When TaMo in Cmmm is calculated with r2SCAN, the K$_0$ is 235 GPa.
When Er$_2$Fe$_3$Ga in R-3m, #166 is calculated with r2SCAN+DMFT at 600 K with a fixed double counting (remark: 4f levels left out), the daylight transmittance of a 10 nm film of the metal from dynamical mean-field theory is 22 %, the theoretical paramagnetic-state gap in the dynamical mean-field theory calculation of optical properties is 0.0 eV, the DMFT optical conductivity integrated up to 0.5 eV, normalized to the band-structure value is 97 %, the DMFT-calculated linear absorption coefficient for 5000 nm light is 28.9 per μm, the reflectivity at 5000 nm (DMFT) is 84 % and the solar-weighted absorptance of a smooth, flat surface from dynamical mean-field theory is 38.9 %.
We ran r2SCAN on Sr2PbO4-type Cd$_2$SnO$_4$ and found that its K$_0$ is 156 GPa.
When Mg$_3$Nb$_2$O$_8$ in C2/m, #12 is calculated with HSE06, the theoretical bandgap energy is 4.3 eV.
We ran r2SCAN on SrGeO$_3$ in R-3, #148 and found that its density is 5.42 g cm⁻³, its formation energy with respect to competing phases is 167 meV per atom and its E$_{coh}$ per atom is 5.19 eV/atom. In the lab, SrGeO3 (triclinic, P-1) shows a density of 4.47 g/cm³ (direct density measurement).
When WReCoB2 in Imm2 is calculated with r2SCAN, the K$_0$ is 370 GPa.
When Na$_2$Ge(OH)$_6$ in R-3, #148 is calculated with r2SCAN+rVV10, the magnetic moment per atom is 0.0 μB/atom.
We ran r2SCAN+rVV10, for the best-conducting or the mean polarisation on Y$_3$Bi$_2$Te in Immm, #71 (wavelength: 1310, thickness: 10) and found that its lowest plasmon energy (best-conducting or mean polarization) is 1.02 eV.